Calculated properties

When the interface between ZrNi and Si (001) is calculated with r2SCAN, the interface energy is -0.35 J/m².
We ran r²SCAN+rVV10 on a cubic RuGe (100)/monoclinic HgCdO2 (11-1) junction and found that its work of separation is 1.36 J/m², its shortest distance across is 1.83 Å and its interface dipole is 0.16 eV.